DFT results

Within r2SCAN+U, Tl3FeCl5 (I4/mcm) is found to have a formation energy of -1.19 eV/atom.
Within r2SCAN, CoNa2S2 (P-4m2, #115) is found to have a volume of 18.9 Å³/atom.